Within GGA-PBEsol, CdZrGeO5 [#15] is found to have an effective mass of electrons of 0.43 m0.